Computed values

When O-site F complexed with Ge-site Y (FO–YGe) in alpha-quartz germanium oxide (charge +1, spin 1/2, about C1 symmetry, nucleus: Ge with 4 O at 1.71 to 1.77 Å, 4.03 Å from the atom with the most spin) is calculated with DD-PBE0 on HSE06 geometries, the e²qQ/h of ⁷³Ge is 30.6 MHz and the local spin population from Voronoi analysis is 0.000 electrons.